First-principles data

Within hybrid DFT (HSE06), the (010) surface of Ru2AgCu3 [Amm2] (3.8 Å film) (remark: doubtful: it includes the strain energy of another functional's geometry) is found to have an E_surf of 1.60 J/m^2.
Within SOGGA, the ordered InP0.75As0.25(11-20) surface [P3m1, no. 156] (6.3 Å film) is found to have an electron affinity (EA) of 4.17 eV.
Li2Ba2SbBi [P-6m2] was studied in DFT-LDA, where its mean atomic volume equals 30.5 A^3/atom.
Within DFT (r2SCAN), KTlPb2Br6 [R3] is found to have a unit-cell parameter a of 8.093 Å and a length of lattice vector c of 20.41 Å.
Within DFT (r2SCAN), CaC4O4 [I4_1/amd, no. 141] is found to have a mean atomic volume of 13.5 A^3/atom.
ordered In0.5Al0.5S [C2/m, no. 12] was studied in DFT (PBEsol), where its mean atomic volume equals 24.7 A^3/atom.
Within r2SCAN+rVV10, the HfNiAuAl(10-10) surface [P-3m1, no. 164] (3.7 Å film) is found to have an E_vac − E_F of 3.94 eV.
Within PBEsol+DMFT, Rh substituting for S (site 2 of 3) in TiS3 [P21/m] (1 in 24) is found to have a max. long-lived d moment (PM state) of 0.590 Bohr magnetons and a max. d-shell μ_inst of 1.447 Bohr magnetons.
Within r2SCAN+SOC, the Y2AuAg3(1 1 0) surface [P4mm, no. 99] (5.2 Å film) is found to have an E_vac − E_F of 3.37 eV.
Within hybrid DFT (HSE06), an In_{Ga} center (4-fold site) in SrFeGa4 [Pmma, no. 51] (1 in 16) is found to have an electronic density of states near the Fermi level (within about 0.4 eV) of 0.316 states/eV per atom, a spin polarization around the Fermi energy of -14.94 %, a total spin moment per cell of 8.825 Bohr magnetons and a maximum site-projected spin moment of 2.831 Bohr magnetons.
Within PET-OMat-S (machine-learned potential), Co5Ni7B4 [P1, no. 1] is found to have a Debye characteristic temperature from elastic data of 478.0 K.
the Ag4Cu(1 0 0) surface [Cmcm, no. 63] (7.9 Å film) was studied in DFT-LDA (remark: doubtful), where its electronic density of states near the Fermi level (within about 0.2 eV) equals 0.241 states/eV per atom.
The (10-10) surface of D019 WIr3 [P63/mmc] (4.8 Å film) was studied in DFT (PBEsol), where its E_vac − E_F equals 5.07 eV.
Li substituting for V in scheelite-type ScVO4 [I41/a] (1 in 10) was studied in WC, where its total spin moment per cell equals 4 Bohr magnetons and its maximum site-projected spin moment equals 0.712 Bohr magnetons.
Within hybrid DFT (HSE06), a Si_{P} center (next to 4 Al) in In2Al5P3As4 [R3m, no. 160] (1 in 9) (remark: doubtful) is found to have a total spin moment per cell of 1 Bohr magnetons.
A V_{W}^0 center (site 2 of 3) in TaW3Mo3N7 [Cm, no. 8] (42-atom cell, from the pure elements) was studied in DFT (PBEsol), where its defect formation enthalpy ΔH_f equals -1.23 eV.
Within rMGGAC, a film with its surfaces parallel to the (010) planes of TlF (about 9 Å thick, with K for the outermost Tl) is found to have an electron affinity (EA) of 0.82 eV.
TiAu8 [I4/mmm, no. 139] was studied in r2SCAN+SOC, where its electronic density of states near the Fermi level (within about 0.4 eV) equals 0.641 states/eV per atom.
Mg2Pt6B [Fm-3m, no. 225] was studied in PET-OMat-S (machine-learned potential), where its enthalpy of formation equals -0.68 eV/atom.
Within DFT (r2SCAN), a neutral Mn interstitial in SrMnTeO6 [P312] (27-atom cell) is found to have a largest displacement magnitude among host-lattice atoms of 0.248 Å.
A neutral In vacancy in Sc2InAlN4 [P4/mmm] (32-atom cell) was studied in TM (remark: doubtful), where its total spin moment per cell equals 0.477 Bohr magnetons and its maximum site-projected spin moment equals 0.056 Bohr magnetons.
Within DFT (r2SCAN), Mn substituting for Mg in MgYAu2 [P63/mmc] (1 in 8) is found to have an electronic density of states near the Fermi level (within about 0.4 eV) of 0.508 states/eV per atom, a spin polarization around the Fermi energy of 0.15 %, a total spin moment per cell of 3.746 Bohr magnetons and a maximum site-projected spin moment of 4.353 Bohr magnetons.
Within r2SCAN+rVV10, a Hg_{Al} center in TiNb2Ru4Al [R-3m, no. 166] (1 in 4) is found to have a substitutional energy of 2.41 eV.
Zr2AgAuZn4 [Amm2, no. 38] was studied in hybrid DFT (HSE06), where its mean atomic volume equals 17.3 A^3/atom.